Simulation summary

Formula & System & Theory & Remark & Energy of segregation from the most favorable bulk Mo site (negative for exothermic segregation) [eV] \\
\hline
C interstitial at the asymmetric Σ33 (-2 -13 5)/(-3 -3 2) grain boundary in bcc Mo (misorientation angle 33.6°) & site ranked 40 of 76 from the most stable by a learned potential, 0.72 solute atoms per nm² & r2SCAN & not checked against measurements & -1.02 \\